Computed values

crystal	space group	case	functional	maximum spin magnetic moment on a single atom [μB]
β-oxygen (O)	-	at 1 GPa	rev-vdW-DF2	0.813
trigonal BaFePtO6	P-31c, trigonal	-	HSE06	2.784